Computed values

[r²SCAN+rVV10] polar orthorhombic (Pca21) HfO2 with Mg on 3.12% of the cation sites and compensating vacancies on 1.56% of the O sites, (111) film at +3% biaxial strain, one quasi-random Hf31MgO63 cell, uniform polarization reversal through the tetragonal structure (remark: this method missed its lab check; the tetragonal structure is no minimum here, so the path may pass by others; real films switch at far lower fields): forward-switching intrinsic Ec, from the steepest gradient of the energy–polarization path = 9.8 MV/cm, intrinsic switching field from the maximum slope of the energy path, backward = 10.6 MV/cm
[PBEsol] Pca2₁ Hf0.5Zr0.5O2 with 6.25% Cd on cation sites, compensated by vacancies on 3.12% of O sites, zero stress, single Hf15Zr15Cd2O62 SQS, homogeneous polarization switching via the tetragonal phase (remark: the same calculation in r2SCAN+rVV10 missed its lab check; real films switch at far lower fields): forward-switching intrinsic Ec, from the steepest gradient of the energy–polarization path = 10.7 MV/cm, intrinsic switching field from the maximum slope of the energy path, backward = 6.0 MV/cm
[LDA] 50% Zr-substituted polar orthorhombic HfO2 (Pca21) with layer-by-layer dopant filling of adjacent cation planes normal to b, stress-free Hf16Zr16O64 supercell, uniform polarization switching through the Pbcm phase, oxygen passing through the cation planes (remark: the same calculation in r2SCAN+rVV10 missed its lab check; real films switch at far lower fields): forward-switching intrinsic Ec, from the steepest gradient of the energy–polarization path = 16.2 MV/cm, intrinsic switching field from the maximum slope of the energy path, backward = 16.2 MV/cm
[PBEsol] polar orthorhombic (Pca21) ZrO2 with Al on 3.12% of the cation sites and Ta on 3.12% of the cation sites, stress-free, one quasi-random Zr30AlTaO64 cell, uniform polarization reversal through the tetragonal structure (remark: the same calculation in r2SCAN+rVV10 missed its lab check; real films switch at far lower fields): forward-switching intrinsic Ec, from the steepest gradient of the energy–polarization path = 8.2 MV/cm, intrinsic switching field from the maximum slope of the energy path, backward = 9.5 MV/cm